Computed values

the Bethe-Salpeter equation (on r2SCAN's bands, from HSE06's gap) run on Be4Si11H21 (P-1, #2), gap: HSE06 finished: first bright exciton energy (based on the HSE06 gap) = 2.83 eV
the Bethe-Salpeter equation (on r2SCAN's bands, from HSE06's gap) run on LuScAl2O6 (Pmn21), gap: HSE06 finished: first bright exciton energy (based on the HSE06 gap) = 5.82 eV